Computed values

Ag2GeP2 (I-42d); HSE06 + spin-orbit coupling; intrinsic carrier density at 300 K 9.4e+16 cm⁻³; intrinsic carrier density at 600 K 1.5e+18 cm⁻³; intrinsic carrier density at 900 K 5e+18 cm⁻³
BaSr3Sb2O (I4mm); HSE06 + spin-orbit coupling; intrinsic carrier density at 600 K 3.6e+14 cm⁻³; intrinsic carrier density at 900 K 2.9e+16 cm⁻³
monoclinic Re2BiO6 (C2/c); HSE06 + spin-orbit coupling; intrinsic carrier density at 300 K 1.6e+21 cm⁻³; intrinsic carrier density at 600 K 1.6e+21 cm⁻³; intrinsic carrier density at 900 K 1.7e+21 cm⁻³
monoclinic SnTeSe4 (P2/m); r2SCAN + spin-orbit coupling (remark: The undoped crystal's own electrons and holes change the coefficient by 10 μV/K or more up to 10²⁰ per cm³ at 300 K, up to 10²⁰ at 600 K and up to 10²¹ at 900 K, and the second set's often at heavier doping and lower temperature too. Those values hang on the overlap, and on giving electrons and holes the same relaxation time. r2SCAN can close a real gap. HSE06 gives these bands a gap of 0.22 eV); intrinsic carrier density at 300 K 2.2e+19 cm⁻³; intrinsic carrier density at 600 K 5.3e+19 cm⁻³; intrinsic carrier density at 900 K 9.5e+19 cm⁻³